{"compound": "Ge(100)-(2×1), with one H on each dimer atom", "system": "recoil ejection of Ge from the surface, kick along the outward normal to the Ge atom, which has 4 Ge-Ge bonds to the surface and lies 2.72 Å below the highest atom, 1.28 nm² cell at 0 K", "method": "r2SCAN molecular dynamics", "remark": "this method missed its lab check on differences between elements' cohesive energies; it probably has to squeeze past another atom", "threshold energy for recoil ejection [eV]": 10.7, "ratio of threshold recoil energy to frozen-atom removal energy": 1.40}
{"compound": "initially bare β-Si3N4(10-10), then modified (added HF: 6.8 per nm²)", "system": "recoil ejection of SiF2 from the surface, recoil group: whole SiF2, direction: outward normal, Si-N bonds to surface: 2, depth of group's Si below highest atom: 2.26 Å, cell: 1.32 nm², temperature: 0 K", "method": "r2SCAN molecular dynamics", "remark": "not checked against measurements; the threshold for a recoil of one of its atoms alone could be quite different", "threshold energy for recoil ejection [eV]": 13.2, "ratio of threshold recoil energy to frozen-atom removal energy": 1.62}
{"compound": "amorphous HfO2 with 6.7 OH per nm², then modified (OH replaced by Cl: 6.7 per nm²)", "system": "recoil ejection of HfCl4 from the surface, kick along the outward normal to the group HfCl4 as a whole with ligands that it shared with its neighbours, which has 2 Hf-O and 4 Cl-Hf bonds to the surface and whose Hf lies 2.37 Å below the highest atom, 1.19 nm² cell at 0 K", "method": "r2SCAN molecular dynamics", "remark": "not checked against measurements; may be off, as the trajectory didn't conserve energy well; a learned potential made the glass; the threshold for a recoil of one of its atoms alone could be quite different", "threshold energy for recoil ejection [eV]": 11.4, "ratio of threshold recoil energy to frozen-atom removal energy": 0.87}
{"compound": "HCl-modified (0.9 nm⁻²) reconstructed a-Al2O3 surface with OH", "system": "recoil ejection of AlCl from the surface, kick along the outward normal to the group fragment of 1 Al and 1 Cl as a whole, which has 4 Al-O bonds to the surface and whose Al lies 2.50 Å below the highest atom, 1.11 nm² cell at 0 K", "method": "r2SCAN molecular dynamics", "remark": "not checked against measurements; a weaker kick already tears the group apart; a learned potential made the glass; the threshold for a recoil of one of its atoms alone could be quite different", "threshold energy for recoil ejection [eV]": 20.0, "ratio of threshold recoil energy to frozen-atom removal energy": 1.61}
{"compound": "Si(111), with one Cl on each top Si atom, then modified (Cl replaced by F: 2.6 per nm²)", "system": "recoil ejection of F from the surface, kick along the outward normal to the F atom, which has 1 F-Si bond to the surface and lies 0.45 Å below the highest atom, 1.15 nm² cell at 0 K", "method": "r2SCAN molecular dynamics", "remark": "this method missed its lab check on differences between elements' cohesive energies", "threshold energy for recoil ejection [eV]": 6.61, "ratio of threshold recoil energy to frozen-atom removal energy": 1.15}
{"compound": "F/Al(100) at a coverage of 3.1 atoms/nm²", "system": "recoil ejection of F from the surface, F knocked outward at 0° to the surface normal, no atom higher, 1 F-Al bond to the substrate, 1.27 nm² supercell at 0 K", "method": "r2SCAN molecular dynamics", "remark": "this method missed its lab check on differences between elements' cohesive energies", "threshold energy for recoil ejection [eV]": 8.03, "ratio of threshold recoil energy to frozen-atom removal energy": 1.14}
{"compound": "monolayer hexagonal BN (h-BN), freestanding", "system": "recoil ejection of B from the surface, momentum imparted along the outward normal to the topmost atom, B, held to the surface by 3 B-N bonds, 4.06 nm² surface cell at 0 K", "method": "r2SCAN molecular dynamics", "threshold energy for recoil ejection [eV]": 19.7, "ratio of threshold recoil energy to frozen-atom removal energy": 1.17}
{"compound": "fluorinated rutile GeO2(110), with 5.6 terminal F and 5.6 bridging F per nm²", "system": "recoil ejection of F from the surface, F knocked outward at 0° to the surface normal, no atom higher, 1 F-Ge bond to the substrate, 1.07 nm² supercell at 0 K", "method": "r2SCAN molecular dynamics", "remark": "not checked against measurements", "threshold energy for recoil ejection [eV]": 5.27, "ratio of threshold recoil energy to frozen-atom removal energy": 1.07}